DFT results

the (010) MoBa3O6 surface (C2/m) (thickness t = 6.0 Å) was studied in HISS, where its E_vac − E_VBM equals 5.60 eV. Within HSE06, the (100) RbCl3 surface (P-1) (thickness t = 11.0 Å) is found to have an E_vac − E_VBM of 7.75 eV. Within PBEsol+U, the (100) surface of VAlO3 (P21/m) (9.8 Å film) (remark: not the ground state) is found to have an E_vac − E_VBM of 5.52 eV. Within HSEsol, a nanosheet of BiSc2SbTe6 (Pm) (1-layer) (remark: doubtful) is found to have an E_vac − E_VBM of 4.97 eV. A nanosheet of PbCa2Br6 was studied in GAM, where its E_vac − E_VBM equals 6.93 eV. A sheet of In2ZrI6 (R-3) (3 layers) was studied in r2SCAN, where its E_vac − E_VBM equals 5.70 eV. Within LDA, the (010) PbCsAs surface (R3m) (thickness t = 10.9 Å) is found to have an E_vac − E_VBM of 3.28 eV. A nanosheet of SiSe2 (P-4m2) (1-layer) was studied in SCAN+rVV10, where its E_vac − E_VBM equals 5.09 eV. the (11-20) CuRbCs4Sb2 surface (R-3m) (thickness t = 12.7 Å) was studied in PBEsol+D3, where its E_vac − E_VBM equals 1.31 eV. Within HISS, the (010) ordered MgGe0.5Si0.5N2 surface (Pmn21) (thickness t = 11.4 Å) is found to have an E_vac − E_VBM of 5.56 eV. Within HSE06, the (110) surface of Sr2SnO4 (Cmce) (10.4 Å film) is found to have an E_vac − E_VBM of 6.03 eV. Within PBEsol, the (110) surface of InGaAsSb (P2221) (8.6 Å film) is found to have an E_vac − E_VBM of 4.74 eV. Within HISS+SOC, the (100) MgRb2HF3 surface (Immm) (thickness t = 10.1 Å) is found to have an E_vac − E_VBM of 5.71 eV. A nanosheet of O3-NiO2 (thickness of 3 layers) was studied in TASK, where its E_vac − E_VBM equals 8.48 eV. Within HSEsol, the (010) Nb2FeO6 surface (C2/m) (thickness t = 5.6 Å) is found to have an E_vac − E_VBM of 5.11 eV. the (11-20) AlTaN2 surface (P3m1) (thickness t = 9.3 Å) was studied in HSE06, where its E_vac − E_VBM equals 3.40 eV. Within SCAN+rVV10, the (11-20) ordered CdS0.2Se0.2Te0.6 surface (R3m) (thickness t = 8.9 Å) is found to have an E_vac − E_VBM of 5.70 eV. Within r2SCAN, the (10-10) LuNaO2 surface (R-3m) (thickness t = 3.8 Å) is found to have an E_vac − E_VBM of 3.40 eV. A nanosheet of Ge6SnTe8 (R-3) (thickness of 2 layers) was studied in HSEsol, where its E_vac − E_VBM equals 5.36 eV. Within HSE06, the (100) surface of Cd2SnGeAs4 (I-42m) (8.8 Å film) is found to have an E_vac − E_VBM of 5.12 eV. Within LDA, the (010) ordered Ga0.5Al1.5NP surface (Cm) (thickness t = 3.5 Å) is found to have an E_vac − E_VBM of 5.73 eV. Within rVV10, a nanosheet of ordered Sn0.8Ge0.2S0.8Se1.2 (Cm) (1-layer) is found to have an E_vac − E_VBM of 6.18 eV. A sheet of WO2Cl2 (Cc) (3 layers) was studied in HSE12s, where its E_vac − E_VBM equals 9.13 eV. Within PBEsol, the (11-20) ScInO3 surface (P63/mmc) (thickness t = 5.1 Å) is found to have an E_vac − E_VBM of 5.35 eV. Within r2SCAN+rVV10, the (010) surface of LiFeAl2O6 (C2/m) (8.4 Å film) (remark: not the ground state) is found to have an E_vac − E_VBM of 6.68 eV. A sheet of Pt3TeS5 (Cm) (2 layers) was studied in LDA (remark: doubtful), where its E_vac − E_VBM equals 5.00 eV. Within r2SCAN+D3(BJ), a nanosheet of Hf3S2SeTe3 (R3) (thickness of 4 layers) is found to have an E_vac − E_VBM of 4.83 eV. the (11-20) HgCaBr2 surface (R-3m) (thickness t = 8.3 Å) was studied in r2SCAN, where its E_vac − E_VBM equals 5.18 eV. Within HSE06, the (101) Cd2GeSe4 surface (I-42m) (thickness t = 15.7 Å) is found to have an E_vac − E_VBM of 6.46 eV. Within HSE06, the (010) In5NP3As surface (Cm) (thickness t = 8.1 Å) is found to have an E_vac − E_VBM of 5.71 eV. Within r2SCAN+rVV10+SOC, a sheet of In2ZrSe3 (P21/m) (1 layer) is found to have an E_vac − E_VBM of 4.40 eV. Within HSE12, the (100) Zn3Cd3S4Se2 surface (C2) (thickness t = 18.1 Å) is found to have an E_vac − E_VBM of 6.72 eV.